Calculated properties

RhSi (Pnma), B trapped at a vacancy of Si, B next to 6 Rh and 2 Si, including the vacancy's formation, B taken from B2H6 with release of H2, removed Si referred to the pure element
functional: DFT (r2SCAN)
remark: not checked against measurements
solution energy E_sol excluding zero-point energy: 2.16 eV
dissolution energy including zero-point vibrational energy: 1.77 eV

alpha-Al2O3 (#167), point defect Cu_i, q = +1
functional: DFT-PBEsol
remark: rough, as an atom is too loosely held to be harmonic
longitudinal force constant ΦL(Cu–O) for the 6 O atoms nearest to Cu: 4.3 eV/Å²
longitudinal force constant ΦL(Cu–Al) for the 2 Al atoms nearest to Cu: 8.9 eV/Å²

clean W(110) surface, surface W atom (bonded to 10 W, and to N of the adsorbate; 0.1 Å above the adsorbate-free surface's top heavy atom; one of 4 alike) beside the adsorbed product of the step Ti(NMe2)4 → Ti(NMe2)3* + NMe2*, at a coverage of 0.88/nm²
functional: r2SCAN+rVV10
remark: the product may have lower forms
shortest W–W bond length: 2.72 Å
longest W-W bond distance: 3.17 Å
W(surface)-N(adsorbate) bond distance: 2.22 Å

free pair of neutral chlorine and niobium atoms, lowest-lying state found, unrestricted orbitals
functional: scalar-relativistic MP2
remark: less sure, as one determinant describes the pair poorly; unlike r2SCAN's
difference between the numbers of majority- and minority-spin electrons at 1.6 Å: 2

gas-phase reaction SiCl3N(C(CH3)(NCH3))(CH3) → SiCl3N(C(CH3)(N))(CH3) + CH3
functional: ωB97M(2)//PBE0-D3(BJ)
remark: not checked against measurements
enthalpy change for the reaction at 298 K: 359.5 kJ/mol

N2 adsorbed on Si-terminated NiSi2(111)
functional: rev-vdW-DF2
nitrogen–nitrogen bond length in the adsorbate: 1.10 Å

methylated a-SiO2 slab modeling SiOCH, bearing 2.8 Si-CH3 groups and 1.4 OH groups per nm², dicarbonyl(cyclopentadienyl)(ethyl)ruthenium adsorbed on a full inhibitor layer of bis(dimethylamino)dimethylsilane (bound by SiMe2(NMe2)2 + H* → SiC4H12N* + C2H7N; 0.7 per nm²), lateral cell area 1.45 nm², under 10 Pa of gas
functional: transition-state theory on ωB97M-V//r2SCAN+rVV10
remark: not checked against measurements; one patch of a glass that a learned potential made; the slab may have a lower form; with estimated vibrations
log10(θ) at adsorption-desorption equilibrium for the intact molecule, 250 °C, reactions ignored: -7.7

MoCl4 adsorbed on Mo/N-terminated β-Mo2N(001)
functional: r2SCAN+rVV10//rev-vdW-DF2
remark: the same calculation in rev-vdW-DF2 missed its lab check; may include the slab's own magnetism
energy of adsorption (negative = exothermic): -6.46 eV
E_form (ref. Mo(s), HCl(g), H2(g)): -7.29 eV

bare W(110) versus hydroxylated monoclinic HfO2(-111), with 2.3 terminal OH and 2.3 bridging OH per nm², initial uptake of tetrakis(dimethylamido)hafnium with no inhibitor, precursor at 10 Pa
functional: transition-state theory on optB88-vdW//r2SCAN+rVV10 (no better than guessing on published processes)
remark: r2SCAN+rVV10 missed its lab check on sticking probabilities; first steps on ideal surfaces, not a film's selectivity; this approach missed its lab check on selectivity; uptake on W(110) may be too high; uptake on crystalline HfO2 may be too high
log10 of the uptake rate on W(110) over that on crystalline HfO2 (150 °C): 0.0
log10 of the uptake rate on W(110) over that on crystalline HfO2 (250 °C): 0.0
log10 of the uptake rate on W(110) over that on crystalline HfO2 (350 °C): 0.0

the reaction MoO* → Mo* + O* on Si-terminated Mo5Si3(110)
functional: rev-vdW-DF2
remark: this method missed its lab check; the saddle has no imaginary mode on a rigid slab
Ea from the adsorbed reactant: 0.72 eV

the gas-phase dissociative electron attachment e⁻ + SnCl2I2 → SnClI2 + Cl⁻
functional: r2SCAN-D4//ωB97X-D3(BJ)
remark: not checked against measurements
0 K thermochemical threshold energy: -0.23 eV

amorphous phase of InGaZnO4 (3 K/ps quench), Ga atom (bonded to 4 O; 2.87 Å from the defect) at an O vacancy holding one H (charge +1; as H on metal; the missing O was bonded to 1 Ga and 2 Zn; nearest metals Ga at 1.5 Å, Zn at 2.0 Å, Zn at 2.6 Å, Ga at 2.9 Å and Ga at 2.9 Å)
functional: HSE06 on r2SCAN geometries
remark: such values missed their lab check; a learned potential made the glass; includes a lasting rearrangement of the glass
⁷¹Ga NMR quadrupolar coupling parameter C_Q: -14.2 MHz

aqueous cleavage of the Si-O bond of Si(OH)2-O in the ring Si(OH)2O(SiH2O) (a cluster model of strained SiO2) by acid hydrolysis with H3O⁺, associative pathway, 3 additional explicit waters, etchant concentration 1 mol/L
functional: PBE0-D3(BJ)/SMD//B3LYP-D4
remark: this method missed its lab check; probably too high, as the hydronium must stay beside the bond
Gibbs free energy barrier at 25 °C (largest rise from the reactants or any preceding minimum): 48.0 kJ/mol
log10 of the reaction rate per bond in 1/s from the Eyring equation at 25 °C with 1 M etchant: 4.4

adsorbate-free (111) surface of CoSi2 with Si/Co/Si as its top three atomic layers, O atom (bonded to C, and to Si of the surface; one of 2 alike) of intact adsorbed CO2, at a coverage of 0.91/nm²
functional: r2SCAN ΔSCF on r2SCAN+rVV10 geometries
remark: not checked against measurements
O 1s binding energy shift relative to O bonded to C in gas-phase CO2 (work function of the adsorbate-free surface added): -4.54 eV
ΔBE_initial(O 1s) vs. O bonded to C in CO2(g), with Φ of the adsorbate-free surface added: -0.17 eV
O 1s core-level shift minus its initial-state part, both relative to O bonded to C in gas-phase CO2 and with the adsorbate-free surface work function added: -4.37 eV

a shorted capacitor of wurtzite GaN (0001) between Mo-ended MoN(0001) electrodes, 8 cation planes thick, NiAs-type MoN strained to fit the film, single domain
functional: RPBE on r2SCAN+rVV10 geometries
remark: the same calculation in HSE06 missed its lab check; an interface reacted; carriers spilled into the film in r2SCAN+rVV10, so barriers and fields reflect a pinned band edge, not the interface; in GaN, electron barriers came out too high and hole barriers too low
electron injection barrier at the electrode from which the polarization points away: -0.29 eV
electron barrier Φe at the interface with positive bound polarization charge: 0.26 eV
Schottky barrier for holes ΦBp (P away from the contact): 2.28 eV
Φp (P pointing toward the interface): 1.73 eV

ZnO, point defect Li_Zn, spin magnetic moments of 1 and 0 μB in charge states 0 and -1, respectively
functional: DD-r2SCAN
remark: this level is far from its measurements; such values missed their lab check
vertical PL energy, conduction band electron captured by the defect at q = 0: 1.51 eV
vertical absorption energy for exciting a valence band electron to the defect at charge 0: 1.84 eV